First-principles data

compound; symmetry; case; theory; volume [Å³ per atom]
intermetallic TiPd2; No. 139; at p = 20 GPa; OFR2; 13.7